ordered W0.5Mo0.5Si2 (010) (Cmmm, no. 65) (11.7 Å thick) was studied in DFT-PBE, where its DOS near EF (about ±0.2 eV) equals 0.390 states/eV per atom.